{"formula": "germanium on silicon's site with extra hydrogen near the interface of amorphous SiO2 on amorphous InGaZnO4, model 2", "case": "2.5 Å into the amorphous SiO2 from interface 1", "xc": "HSE06", "remark": "one site in one model; shallow levels aren't counted", "stable charge state across the a-InGaZnO4 band gap [e]": 1}
{"formula": "an O vacancy near the interface of amorphous Al2O3 on amorphous InGaZnO4", "case": "3.2 Å into the amorphous Al2O3 from interface 1, at a site bonded to 4 Al", "xc": "HISS", "remark": "one site in one model; shallow levels aren't counted; the defect moves or rebonds away from this site; a lower structure may be missing", "stable charge state across the a-InGaZnO4 band gap [e]": 2}
{"formula": "regular Ga atom (as a self-trapping site) near the interface of amorphous HfO2 on amorphous InGaZnO4", "case": "6.4 Å into the amorphous InGaZnO4 from interface 1, at a site bonded to 4 O", "xc": "HISS", "remark": "one site in one model; shallow levels aren't counted", "stable charge state across the a-InGaZnO4 band gap [e]": 0.00}